Computed values

Within DFT-HSE06, AgNbO₃ (Pbcm) is found to have a net magnetic moment μ of 0.00 μB/atom.

Within r2SCAN+rVV10, YAgTe₂ (P4̄2₁m) is found to have a net magnetic moment μ of 0.00 μB/atom.

Cs3AgAl4O8 (Pca21) was studied in DFT-r2SCAN, where its net magnetic moment μ equals 0.00 μB/atom.

KBa₃Bi₂In₂O₁₂ (R3̄m) was studied in DFT-r2SCAN (remark: the magnetic order is undecided), where its net magnetic moment μ equals 0.05 μB/atom.